Crystal; Symmetry; System; Theory; Specific surface energy [J m-2]
Tm5Co2Ag; I4/mcm; (001) surface; r2SCAN meta-GGA; 0.9
Mn3RhAs4(10-1) slab; No. 10; -; r2SCAN meta-GGA; 0.8
BaGa2GeSe6 (BGGSe); No. 1; (010)-oriented surface; r2SCAN meta-GGA; 0.3
YNi3(10-14) slab; No. 166; -; r2SCAN meta-GGA; 1.9
ThFe4B; P6/mmm; (11-20) surface; r2SCAN meta-GGA; 2.2
petedunnite (CaZnSi2O6); C2/c; (010) surface; r2SCAN meta-GGA; 0.9
MoGa2(151) slab; No. 63; -; r2SCAN+rVV10; 2.2
ordered BeTe0.5Se0.5(112) slab; No. 115; -; r2SCAN meta-GGA; 0.4